Within r2SCAN, orthorhombic NbCrMo (space group No. 74) is found to have a mean distance from Mo to its 6 nearest neighbours of 2.554 Å. monoclinic Mg2Sc2MoWO8 (space group No. 12) was studied in r2SCAN (remark: not the ground state; doubtful: the cells may be in different spin or electronic states, so their differences needn't come from the stated change), where its mean distance from Mo to its 6 nearest neighbours equals 2.140 Å and its mean distance from W to its 6 nearest neighbours equals 2.120 Å. Within r2SCAN+rVV10, monoclinic Hf3MoSSe5Te2 (space group No. 6) is found to have a mean distance from Mo to its 6 nearest neighbours of 2.652 Å and a mean distance from Hf to its 6 nearest neighbours of 2.695 Å. orthorhombic HfMo3Zr2C2N4 (space group No. 38) was studied in r2SCAN, where its mean distance from Mo to its 6 nearest neighbours equals 2.237 Å. YMoO4 (space group C2/c) was studied in r2SCAN, where its mean distance from Mo to its 6 nearest neighbours equals 2.037 Å. monoclinic Mo3S3Se2Te (space group No. 8) was studied in r2SCAN+D3(BJ), where its mean distance from Mo to its 6 nearest neighbours equals 2.496 Å. Within r2SCAN+rVV10, monoclinic ZnMoS4 (space group No. 13) is found to have a mean distance from Mo to its 6 nearest neighbours of 2.391 Å.